TASK predicts that N on O's site near the interface of amorphous SiO2 on amorphous InGaZnO4 (0.8 Å into the amorphous InGaZnO4 from interface 1, at a site bonded to 1 Ga + 1 In + 1 Si) (remark: one site in one model; shallow levels aren't counted; includes a wider rearrangement of the stack; a more oxidized form may be more stable) has a stable charge with the Fermi level at the VBM of amorphous InGaZnO4 of 5 e and a stable charge with the Fermi level at the CBM of amorphous InGaZnO4 of -1 e.